Formula & Space group & Theory & Remark & Energy of mixing from BaAgCuO2 and BaNaCuO2 in the C2/c structure [meV/atom] \\
\hline
Ba$_2$NaAgCu$_2$O$_4$ & P$\bar{1}$, No. 2 & r2SCAN0 & doubtful: it includes the strain energy of another functional's geometry & -8.364 \\